1. Ga7AlS8 [P3m1]: HSE06+D3(BJ) formation enthalpy -0.87 eV/atom